gaseous Mg(NHMe)(NEtMe), name: (ethylmethylamido)(methylamido)magnesium
functional: ωB97X-D3(BJ)
smallest magnesium–nitrogen internuclear separation (central atom to ligand): 1.895 Å
longest center-to-ligand Mg–N distance: 1.902 Å
bond angle ∠(N–Mg–N): 177 degrees